Computed values

With DFT-r2SCAN, we obtain for nickel at the (10-11)[1-210] symmetric tilt grain boundary in hcp ruthenium (one solute per 0.66 nm² of GB, occupying the Ru site that is most compressed) (remark: this method missed its lab check) a solute segregation energy, referenced to a substitutional site in bulk Ru (negative values favour segregation) of -0.48 eV.

Calculations on the gas-phase reaction GeMe3(OMe) → GeMe3 + OMe with a collision-limit estimate on CCSD(T)//PBE0-D3(BJ) (remark: not checked against measurements) yield an upper bound on log10(k∞/s⁻¹) at 200 °C of -25.4, an upper bound on log10(k∞/s⁻¹) at 300 °C of -17.8 and an upper bound on log10(k∞/s⁻¹) at 400 °C of -12.4.

Calculations on a native Si interstitial in cubic rhodium silicide (space group P213) with DFT-r2SCAN (remark: not checked against measurements; its lowest form is Si on Rh's site plus Rh interstitial) yield a migration volume of -2.2 Å3, a Vineyard prefactor of 340 THz and a magnitude of the unstable-mode frequency at the saddle point of 1.8 THz.

With RPBE on rescaled r2SCAN geometries, we obtain for a free-standing 1.12 nm thick (111) film of RhAl (space group Pm-3m) (13 atomic layers, both faces Al-terminated) (remark: this method missed its lab check on elements' work functions) a work function of 4.44 eV.

Calculations on the band of the twist of CH2 bonded to C and N (the higher in wavenumber of 2 such; 2 modes per cell) at the reacting site after the step O-H* + Hf(NEtMe)4 → O-Hf(NEtMe)3* + HNEtMe on Si(100)-(2×1) surface made up of H–Si–Si–OH dimers with all OH groups on one side of the row (1.2 nm² surface cell) with rev-vdW-DF2 (remark: the product may have lower forms) yield an intensity-weighted mean harmonic frequency of 1299 1/cm.

With r2SCAN on r2SCAN+rVV10 geometries, we obtain for a surface Ga atom (bonded to 3 O, and to O of the adsorbate; 1.2 Å below the adsorbate-free surface's top heavy atom) beside intact adsorbed Si(OEt)4 on a-InGaZnO4 (6.9 OH/nm²) (0.86 nm⁻² coverage) (remark: one small patch, and a learned potential made the glass; the surface is metastable, as it has a lower form; partly dissociated, with a bond stretched by over 18%; a bond of the surface opens) a ground-state Bader charge of Ga of 1.91 e and a final-state Bader charge of Ga, including the core-hole charge of 2.31 e.

With r2SCAN+rVV10, we obtain for an N atom (in C6H18HfN3; bonded to 2 C and Hf; one of 2 alike) of the adsorbed product of the step O-H* + Hf(NMe2)4 → O-Hf(NMe2)3* + HNMe2 on hydroxylated (010) face of beta-Ga2O3 bearing 5.8 terminal and 5.8 bridging OH groups per square nanometer (0.73 nm⁻² coverage) (remark: the product may have lower forms) a distance from N to its nearest bonded C neighbour of 1.44 Å, a length of the longest nitrogen–carbon bond of 1.45 Å, a N–Hf bond length of 2.05 Å and a height relative to the topmost heavy atom of the surface before adsorption of 1.7 Å.

With PW6B95-D3(BJ)//ωB97X-D3(BJ), we obtain for the insertion reaction AlH(CH3)2 + SiH2 → Al(SiH3)(CH3)2 in the gas phase a ΔrH(298 K) of -235.8 kJ/mol.